When monoclinic BeCo3B4 (#6) is calculated with GGA-PBE, the total magnetic moment per atom is 0.00 μ_B/atom.
We ran r²SCAN on Rb2Al2Sb2O7 (P-3m1) and found that its total magnetic moment per atom is 0.00 μ_B/atom.